Calculated properties

fluorine-passivated Si0.5Ge0.5(100)-2×1 surface with a single F bonded to every dimer atom, etch step H(g) → H (on the site's neighbour Ge), with the surface's Ge-Ge parted (the first reaction of H• near the Si-Ge back bond of (*Ge)(*GeF)(*Si)SiF), near the site: one Ge that starts bonded to Si at 2.39, Ge at 2.44, Ge at 2.44 and Ge at 2.45 Å, 1.22 nm² cell by HSE06-D3(BJ)//r2SCAN+rVV10 (remark: not checked against measurements; one random arrangement of the alloy) → relative energy of the product (separated reactants = 0) -0.97 eV